First-principles data

Q: What does GFN1-xTB (tight binding) give for monoclinic InAlGaP₃ (Cm)?
A: The mixing energy relative to InGa₂P₃ and InAl₂P₃ in the C2/m structure is -31.11 meV atom⁻¹.